Calculated properties

CeAuGe (space group P63mc), -2.4% biaxial strain in the (11-20) plane / PET-OMat-S (machine-learned potential) / E_strain: 11.37 meV atom⁻¹ / direction-averaged in-plane stress σip (positive for tension): -3.437 GPa